rev-vdW-DF2 predicts that an ordered monolayer of the carboxylic acid C9H18O2 (R-COOH → RCOO* + ½ H2, R = octyl) on clean TiC(100) (molecules packed at 5.36 per nm², 1 to a cell) (remark: this kind of calculation missed its lab check; such changes were mostly too negative) has a work function change upon coating of -0.38 eV.